Computed values

chlorine-terminated silicon (100) in the 2×1 reconstruction (one Cl at each end of every dimer), one impact of a neutral 25 eV F atom, incident along the normal, aimed at a point 0.1 Å from the highest Si atom, on a line that passes 0.75 Å from Cl 1.9 Å above the top and 0.10 Å from Si at the top, slab at 0 K, depths below the host's highest atom, negative above it
functional: r2SCAN molecular dynamics
remark: one trajectory, not a mean
instantaneous depth of the bombarding particle 0.6 fs into the trajectory: -5.05 angstrom
instantaneous depth of the bombarding particle 4.5 fs into the trajectory: -4.42 angstrom
instantaneous depth of the bombarding particle 8.4 fs into the trajectory: -3.79 angstrom
instantaneous depth of the bombarding particle 12.4 fs into the trajectory: -3.16 angstrom
instantaneous depth of the bombarding particle 16.3 fs into the trajectory: -2.64 angstrom
instantaneous depth of the bombarding particle 17.1 fs into the trajectory: -2.57 angstrom

rearranged form of bare β-Si3N4(0001), one impact of a neutral 15 eV Ar atom, incident along the normal, on a line that passes 1.78 Å from N 0.8 Å below the top and 0.46 Å from Si 1.9 Å below the top, slab at 0 K, depths below the host's highest atom, negative above it
functional: r2SCAN molecular dynamics
remark: one trajectory, not a mean
instantaneous depth of the bombarding particle 59.9 fs into the trajectory: 0.28 angstrom
instantaneous depth of the bombarding particle 76.7 fs into the trajectory: -0.26 angstrom
instantaneous depth of the bombarding particle 93.6 fs into the trajectory: -0.91 angstrom
instantaneous depth of the bombarding particle 107.6 fs into the trajectory: -1.51 angstrom
instantaneous depth of the bombarding particle 121.6 fs into the trajectory: -2.12 angstrom
instantaneous depth of the bombarding particle 135.7 fs into the trajectory: -2.73 angstrom

bare (110) face of Mo, one impact of a neutral 35 eV Ar atom, incident along the normal, aimed at a point 0.1 Å from the highest Mo atom, on a line that passes 0.10 Å from Mo at the top and 1.47 Å from Mo 2.1 Å below the top, slab at 0 K, depths below the host's highest atom, negative above it
functional: r2SCAN molecular dynamics
remark: one trajectory, not a mean
instantaneous depth of the bombarding particle 34.5 fs into the trajectory: -1.62 angstrom
instantaneous depth of the bombarding particle 44.6 fs into the trajectory: -2.23 angstrom
instantaneous depth of the bombarding particle 54.7 fs into the trajectory: -2.87 angstrom
instantaneous depth of the bombarding particle 64.8 fs into the trajectory: -3.50 angstrom

free-standing single-layer graphene, one impact of a neutral 50 eV Ar atom, incident at 55° from the normal, on a line that passes 1.92 Å from C at the top and 1.27 Å from C at the top, slab at 0 K, depths below the host's highest atom, negative above it
functional: r2SCAN molecular dynamics
remark: one trajectory, not a mean
instantaneous depth of the bombarding particle 0.8 fs into the trajectory: -3.40 angstrom
instantaneous depth of the bombarding particle 5 fs into the trajectory: -3.03 angstrom
instantaneous depth of the bombarding particle 9.2 fs into the trajectory: -2.66 angstrom
instantaneous depth of the bombarding particle 13.4 fs into the trajectory: -2.29 angstrom
instantaneous depth of the bombarding particle 17.6 fs into the trajectory: -1.94 angstrom
instantaneous depth of the bombarding particle 21.9 fs into the trajectory: -1.63 angstrom

α-quartz SiO2(0001) with 9.7 geminal silanols per nm², one impact of a neutral 25 eV Ar atom, incident along the normal, aimed at a point 0.1 Å from the highest Si atom, on a line that passes 1.36 Å from O at the top and 1.42 Å from O 0.2 Å below the top, slab at 0 K, depths below the host's highest atom, negative above it
functional: r2SCAN molecular dynamics
remark: one trajectory, not a mean
instantaneous depth of the bombarding particle 60.6 fs into the trajectory: -0.63 angstrom
instantaneous depth of the bombarding particle 84.6 fs into the trajectory: -1.12 angstrom
instantaneous depth of the bombarding particle 108.6 fs into the trajectory: -1.63 angstrom
instantaneous depth of the bombarding particle 132.6 fs into the trajectory: -2.14 angstrom
instantaneous depth of the bombarding particle 156.2 fs into the trajectory: -2.65 angstrom

fluorinated (-111)-oriented surface of monoclinic-phase HfO₂ with fluorine at 18.3 atoms per square nanometre, one impact of a neutral 50 eV Ar atom, incident at 75° from the normal, on a line that passes 0.66 Å from F 1.8 Å above the top and 1.29 Å from F 1.0 Å above the top, slab at 0 K, depths below the host's highest atom, negative above it
functional: r2SCAN molecular dynamics
remark: one trajectory, not a mean
instantaneous depth of the bombarding particle 99.2 fs into the trajectory: -4.24 angstrom

bare (110) face of W, one impact of a neutral 50 eV Ar atom, incident at 75° from the normal, on a line that passes 1.83 Å from W at the top and 1.43 Å from W at the top, slab at 0 K, depths below the host's highest atom, negative above it
functional: r2SCAN molecular dynamics
remark: one trajectory, not a mean
instantaneous depth of the bombarding particle 153.4 fs into the trajectory: -4.41 angstrom